{"formula": "W3TaS2Se6", "sg": "Pmm2", "case": "Te-on-Se substitution (Te_Se) (site 1 of 3), 1 of 12 replaced", "xc": "OFR2", "DOS within ~0.4 eV of E_F [states/eV per atom]": 0.343}
{"formula": "Hf2RhZn", "case": "(110) film, about 9 Å thick", "xc": "HSE06", "calculated energy gap [eV]": 0.00}
{"formula": "OsTaSb", "case": "(110)-cut slab, thickness t ≈ 13 Å (ordered-cell indices)", "xc": "HSE06", "conduction band minimum below the vacuum level [eV]": 4.10}
{"formula": "SnPd6Te2", "sg": "P-62m", "case": "I-on-Te substitution (I_Te), 1 of 6 replaced", "xc": "PBEsol", "DOS within ~0.4 eV of E_F [states/eV per atom]": 0.421}
{"formula": "AlMoTiN", "sg": "P-3m1", "case": "C-on-N substitution (C_N) (next to 6 Mo), 1 of 8 replaced", "xc": "PBEsol", "DOS within ~0.4 eV of E_F [states/eV per atom]": 0.532}
{"formula": "Ga5Mn6", "sg": "P6_3/mmc", "xc": "r²SCAN", "DOS within ~0.4 eV of E_F [states/eV per atom]": 0.648, "spin polarisation of the electronic states near the Fermi level [%]": -26.29, "largest local magnetic moment (spin contribution) [μB]": 3.109}
{"formula": "W3NbSe6Te2", "sg": "P3m1", "case": "neutral W-on-Te antisite defect (W_Te) (site 2 of 2), 36-atom supercell, elemental reference states", "xc": "r²SCAN+rVV10", "energy of formation [eV]": 4.20}
{"formula": "Mg3Zr", "sg": "P4/mmm", "case": "neutral H interstitial, 32-atom cell, Zr-rich", "xc": "r²SCAN", "energy of formation [eV]": -0.75}
{"formula": "ordered Ga0.875Al0.125Te0.125Se0.875", "sg": "P3m1", "case": "neutral Se vacancy (V_Se) (site 6 of 7), calculated in a cell of 48 atoms", "xc": "LDA", "calculated largest gap near E_F [eV]": 0.342, "calculated E_LUMO − E_HOMO [eV]": 0.342}
{"formula": "HgCd2Se2Te", "sg": "Cm", "xc": "r²SCAN+D3(BJ)-ATM", "atomic volume [Å³ per atom]": 30.7}
{"formula": "TaSi2", "sg": "P3_112", "case": "Ge-on-Ta substitution (Ge_Ta), 1 of 9 replaced", "xc": "PET-MAD-S 1.6 (machine-learned potential)", "substitution energy [eV]": 4.65}
{"formula": "Ga3In3As2Sb4", "sg": "P3m1", "case": "Al-on-In substitution (Al_In) (site 1 of 3), 1 of 9 replaced", "xc": "LDA", "remark": "doubtful: it includes the strain energy of another functional's geometry", "substitution energy [eV]": -0.30}